Q: What does DFT-r2SCAN give for a (10-11) film of Mg2LaAs2 (about 10 Å thick (on the ordered crystal's own axes))?
A: The vacuum work function is 4.46 eV.

Q: What does DFT-r2SCAN give for a neutral O vacancy in LaIrSbO6 in P312 (27-atom cell)?
A: The near-Fermi-level density of states (DOS, window half-width ≈ 0.4 eV) is 0.250 states/eV per atom, the DOS spin polarization near EF is -59.28 %, the total magnetic moment per cell is 3 μ_B and the largest local spin magnetic moment μ_spin is 0.569 μ_B.

Task: estimate the DFT-PBEsol result for the point defect V_Au⁰ (next to 11 Au and 1 Ti) in Au8Ti in I4/mmm (supercell of 27 atoms, under gold-rich conditions).
Answer: E_form 0.71 eV

Task: estimate the SevenNet-0 (machine-learned potential) result for Mg3Sr4 in I4/mmm.
Answer: mean atomic volume 40.3 Å3/atom

Q: What does SG4 give for Re substituting for Mo (6-fold site) in Mo3C2Si in P63/mmc (1 in 24) (remark: doubtful: it includes the strain energy of another functional's geometry)?
A: The substitutional energy is 1.63 eV.

Q: What does DFT-r2SCAN give for the point defect P_N in H4MnAs3NS6 in R3 (1 of 4 replaced)?
A: The substitutional energy is 2.39 eV.

Task: estimate the DFT-HSE06 result for GdCd3 in P63/mmc.
Answer: near-Fermi-level density of states (DOS, window half-width ≈ 0.2 eV) 0.437 states/eV per atom, DOS spin polarization near EF -13.22 % and largest local spin magnetic moment μ_spin 7.235 μ_B

Task: estimate the DFT-PBEsol result for the point defect Cu_Ni in Ni4CeMg in F-43m (1 of 32 replaced).
Answer: calculated HOMO-LUMO gap 0.000 eV

Task: estimate the BLYP result for the point defect V_Zr⁰ in ZrSc2MgO in P4/mmm (40 atoms per supercell, pure elements as reference) (remark: doubtful: it includes the strain energy of another functional's geometry).
Answer: E_form 0.85 eV

Task: estimate the PET-OMat-S (machine-learned potential) result for Co3Ir4Ru in P4/mmm.
Answer: formation energy from the elements 0.02 eV atom⁻¹

Q: What does DFT-r2SCAN give for the point defect Cu_Ni in Ni3N in P6322 (1 of 18 replaced)?
A: The unit cell dimension a is 4.587 angstrom, the c-axis lattice parameter is 4.241 angstrom, the mean dopant-site bond length (CN = 2) is 2.014 angstrom and the atomic volume change ΔΩ/Ω0 is 0.703 %.

Q: What does r2SCAN+SOC give for the (11-20) surface of Cs2PbF6 in P-3m1 (12.8 Å film)?
A: The EA is 4.33 eV.

Task: estimate the DFT-PBEsol result for the point defect Eu_Sr in Sn3AlAu4Sr2 in P-4m2 (1 of 6 replaced).
Answer: unit cell dimension a 4.547 angstrom, c-axis lattice parameter 11.29 angstrom, mean dopant-site bond length (CN = 16) 3.543 angstrom and atomic volume change ΔΩ/Ω0 -0.542 %

Q: What does r2SCAN0 give for TiCr2MnO8 in Cm?
A: The mean atomic volume is 10.8 Å3/atom.

Task: estimate the DFT-PBEsol result for a neutral Nb-on-Te antisite in Ag3NbSe2Te2 in Cmm2 (32-atom cell).
Answer: calculated HOMO-LUMO gap 0.000 eV

Q: What does DFT (LDA) give for Ag substituting for Pt in Hf2MoPt in Fm-3m (1 in 8)?
A: The near-Fermi-level density of states (DOS, window half-width ≈ 0.4 eV) is 0.476 states/eV per atom.

Task: estimate the r2SCAN+D3(BJ) result for Sb6SeS5 in P1 (remark: doubtful: it includes the strain energy of another functional's geometry).
Answer: excess enthalpy over a mechanical mixture of Imm2 SbSe and Imm2 SbS 2.442 meV atom⁻¹

Q: What does HSE03 give for Cr3Hf3AsP2 in P-62m?
A: The mean atomic volume is 14.5 Å3/atom.

Q: What does AM05 give for VTaNb3N5 in Cm?
A: The near-Fermi-level density of states (DOS, window half-width ≈ 0.4 eV) is 0.186 states/eV per atom.

Q: What does MS-B86bl give for a nanosheet of ScLuS2Br2 in Pmm2 (2L)?
A: The hole eff. mass (directional harmonic avg.) is 0.486 m0.

Q: What does DFT-HSE06 give for a (10-10) surface slab of Zn6Pt3Sr2 (around 13 Å in thickness, indices relative to the ordered structure's axes, outermost Pt exchanged for Ag)?
A: The vacuum work function is 3.33 eV.

Q: What does MS-PBEl give for a nanosheet of PtHfS3Se in Pm (2L) (remark: doubtful)?
A: The ionisation energy is 6.15 eV.

Q: What does vdW-DF2 give for the point defect V_Sn⁰ (site 1 of 2) in SnSi6 in Cm (supercell of 42 atoms, under tin-rich conditions) (remark: doubtful: it includes the strain energy of another functional's geometry)?
A: The E_form is 0.49 eV.

Task: estimate the DFT-PBEsol result for ordered Zn0.3Cd0.5Hg0.2Se0.2Te0.8 in Pm.
Answer: formation energy from the elements -0.35 eV atom⁻¹